aqueous Si–O hydrolysis (cluster: Si(OSiH3)2Cl-OSiH3, model for: SiO2, reagent: H2O, assisting species: H3PO4) (3 extra explicit H2O, [etchant] = 1 M, associative pathway) was studied in r²SCAN-D4/SMD//B3LYP-D4 (remark: this method missed its lab check; a structure keeps a stray imaginary mode), where its G_rel of the 2nd TS (2 H transfers, T = 25 °C, zero at isolated reactants) equals 58.1 kJ mol⁻¹.
Within PBE0-D3(BJ)/SMD//B3LYP-D4, the aqueous cleavage of the Zr-N bond of ZrF3-NHZr(OH)3 (a cluster model of the oxidised surface of a nitride of Zr) by HF with H3O⁺ (3 further explicit waters, etchant at 1 mol/L, its parts already together, a path on which the metal first binds the new group) (remark: this method missed its lab check; includes the metal's uptake of water; the metal may hold too few waters; forms with a further bridge, which can be much lower, were left out) is found to have a ΔG of TS2 vs. separated reactants (Zr–N cleavage, 25 °C) of -152.5 kJ mol⁻¹.
Within ωB97M-V/SMD//B3LYP-D4, the aqueous cleavage of the Si-O bond of Si(OH)2-O in the ring Si(OH)2O(SiH2O)3 (a cluster model of SiO2) by HF2⁻ with NH4⁺ (3 further explicit waters, etchant at 1 mol/L, its parts already together, associative path) (remark: this method missed its lab check; in ωB97M-V/SMD it lies below a neighboring minimum, so is no barrier from that side) is found to have a Gibbs free energy of the second transition state (H transfer) relative to the separated reactants at 25 °C of 36.7 kJ mol⁻¹.
Within PBE0-D3(BJ)/SMD//B3LYP-D4, the aqueous cleavage of the Si-O bond of Si(OSiH3)2(CH3)-OSiH3 (a cluster model of a low-k organosilicate) by HF with H3O⁺ (3 further explicit waters, etchant at 1 mol/L, its parts already together, associative path) (remark: this method missed its lab check; in ωB97M-V/SMD it lies below a neighboring minimum, so is no barrier from that side) is found to have a Gibbs free energy of the second transition state (H transfer) relative to the separated reactants at 25 °C of 81.8 kJ mol⁻¹ and a G_rel of the 3rd TS (Si-O bond-breaking step, T = 25 °C, zero at isolated reactants) of 65.2 kJ mol⁻¹.
acid attack by aqueous H3O⁺ on the silicon nitride model cluster Si(NH2)3-NH2 with hydrolysis of its Si–N bond (4 extra explicit H2O, [etchant] = 1 M, associative pathway) was studied in LC-ωPBE-D3(BJ)/SMD//B3LYP-D4 (remark: this method missed its lab check; in ωB97M-V/SMD it lies below a neighboring minimum, so is no barrier from that side), where its Gibbs free energy of the second transition state (H transfer) relative to the separated reactants at 25 °C equals -26.6 kJ mol⁻¹ and its Gibbs free energy change at 25 °C from the separated reactants to the third transition state (2 H transfers) equals -21.1 kJ mol⁻¹.
the aqueous cleavage of the Y-O bond of Y(OH)2(H2O)-OY(OH)2(H2O) (a cluster model of Y2O3) by F⁻ (3 further explicit waters, etchant at 1 mol/L, a path on which the metal first binds the new group) was studied in LC-ωPBE-D3(BJ)/SMD//B3LYP-D4 (remark: this method missed its lab check; in ωB97M-V/SMD it lies below a neighboring minimum, so is no barrier from that side; includes the metal's uptake of water; the metal may hold too few waters; forms with a further bridge, which can be much lower, were left out), where its G_rel of transition state 2 (H transfer and Y–O bond rupture, 25 °C, zero at the isolated reactants) equals -39.9 kJ mol⁻¹.
Within r²SCAN-D4/SMD//B3LYP-D4, the aqueous cleavage of the Si-Ge bond of SiH(GeH3)(OH)-GeH3 (a cluster model of SiGe) by OH⁻ with N(CH3)4⁺ (3 further explicit waters, etchant at 1 mol/L, its parts already together, associative path) (remark: this method missed its lab check; in ωB97M-V/SMD it lies below a neighboring minimum, so is no barrier from that side) is found to have a ΔG of TS2 vs. separated reactants (Si–Ge cleavage, 25 °C) of 3.3 kJ mol⁻¹.
HF-mediated Si–N bond scission in the SiCN model cluster SiF3-NHCH3 in water (3 extra explicit H2O, [etchant] = 1 M, associative pathway) was studied in DLPNO-CCSD(T)/CBS//B3LYP-D4 plus ωB97M-V/SMD solvation (remark: this method missed its lab check; in ωB97M-V/SMD it lies below a neighboring minimum, so is no barrier from that side), where its G_rel of the 2nd TS (2 H transfers, T = 25 °C, zero at isolated reactants) equals 5.0 kJ mol⁻¹.
the aqueous cleavage of the Si-O bond of Si(SiH3)3-OH (a cluster model of silicon) by acid hydrolysis with H3O⁺ (3 extra explicit H2O, [etchant] = 1 M, associative pathway) was studied in DLPNO-CCSD(T)/CBS//B3LYP-D4 plus ωB97M-V/SMD solvation (remark: this method missed its lab check; no saddle was found, so a constrained structure stands in for it; probably too high, as the hydronium must stay beside the bond), where its ΔG of TS2 vs. separated reactants (Si–O cleavage, 25 °C) equals 81.5 kJ mol⁻¹.
Within ωB97M-V/C-PCM//B3LYP-D4, the aqueous cleavage of the Si-Si bond of SiF2-Si on an edge of a ten-atom cage cut from silicon and capped with H, as on a (100) face (a cluster model of silicon) by acid hydrolysis with H3O⁺ (3 extra explicit H2O, [etchant] = 1 M, associative pathway) (remark: this method missed its lab check; in ωB97M-V/SMD it lies below a neighboring minimum, so is no barrier from that side; probably too high, as the hydronium must stay beside the bond) is found to have a Gibbs free energy of the second transition state (H transfer) relative to the separated reactants at 25 °C of 101.1 kJ mol⁻¹ and a Gibbs free energy change at 25 °C from the separated reactants to transition state 4 (H-transfer step) of 142.8 kJ mol⁻¹.
Within ωB97M-V/SMD//B3LYP-D4, Sc-N bond breaking by HF2⁻(aq) in ScN modeled as a Sc(OH)2(H2O)-NHSc(OH)2(H2O) cluster (microsolvated by 3 extra waters, 1 mol/L etchant, metal binds the entering ligand first) (remark: this method missed its lab check; includes the metal's uptake of water; the metal may hold too few waters; forms with a further bridge, which can be much lower, were left out) is found to have a ΔG of TS2 relative to the separated reactants (Sc–F formation and Sc–O cleavage, 25 °C) of -81.6 kJ mol⁻¹ and a Gibbs free energy of TS3 (Sc-N bond cleavage and H transfer) relative to the separated reactants at 25 °C of -88.3 kJ mol⁻¹.
the aqueous cleavage of the Hf-O bond of Hf(OH)3-OY(OH)2(H2O) (a cluster model of doped or mixed HfO2) by HCl (3 further explicit waters, etchant at 1 mol/L, its parts already together, a path on which the metal first binds the new group) was studied in r²SCAN-D4/SMD//B3LYP-D4 (remark: this method missed its lab check; includes the metal's uptake of water; the metal may hold too few waters; forms with a further bridge, which can be much lower, were left out), where its ΔG of TS2 vs. separated reactants (Hf–O cleavage, 25 °C) equals -88.7 kJ mol⁻¹ and its Gibbs free energy change from the separated reactants to the product complex at 25 °C equals -118.6 kJ mol⁻¹.